Within r2SCAN meta-GGA, an ordered alloy with Si substituting for 1 of 8 P atoms in InP (space group F-43m) (charge-neutral In8P7Si cell with F-43m symmetry) (remark: good to about 1 Å³) is found to have a volume difference from the pure host crystal per silicon atom of 4.0 Å^3.